Calculated properties

GGA-PBEsol gives the (010) surface of Na₂CuF₄ in P2₁/c (d_slab = 9.2 Å) a maximum local spin moment of 0.692 μ_B.
GGA-PBEsol predicts that galena (lead(II) sulfide) has a heat of formation of -0.56 eV atom⁻¹. Experimentally, it has a formation enthalpy of -100.4 kJ/mol (298 K).
optB88-vdW predicts that neutral In on the Ta site (In_Ta) in Ta₆InSn in Pm3̄ (supercell size: 32 atoms) has a density of electronic states g(E) within roughly 0.4 eV on either side of the Fermi level of 0.895 states/eV per atom.
PET-OMat-S (machine-learned potential) predicts that a neutral Si monovacancy (V_Si) (site 4 of 4) in Ge₂Si in P3m1 (48-atom simulation cell, Ge-rich chemical potentials) has a formation energy E_f of 2.35 eV.
LDA predicts that a neutral Hf self-interstitial (Hfᵢ) in Hf₃Ni₂Si₃ in Cmcm (supercell size: 48 atoms) has a maximum host-atom displacement of 2.638 Å.
PBE0 predicts that YGaO₃ in R3c (remark: doubtful: it includes the strain energy of another functional's geometry) has a formation energy referenced to the R3̄c phases of Y₂O₃ and Ga₂O₃ of 7.428 meV atom⁻¹.
RPBE predicts that In2GaPAs2 in Cm has a computed min. direct gap of 0.328 eV.
MACE-MPA-0 (machine-learned potential) gives neutral S on the W site (S_W) in 2H-tungsten disulfide (24-atom simulation cell, W-rich chemical potentials) (remark: doubtful: it includes the strain energy of another functional's geometry) a formation energy E_f of 6.53 eV.